According to AM05, K4H3I [Pm-3m] (remark: doubtful: the cell and its end members may not have kept one structure) has a mixing energy relative to KI and KH in the Fm-3m structure of 128.2 meV per atom.
At the PET-OMAD-S (machine-learned potential) level, K2HI [P4/mmm] (remark: doubtful: the cell and its end members may not have kept one structure) shows a mixing energy relative to KI and KH in the Fm-3m structure of 108.0 meV per atom.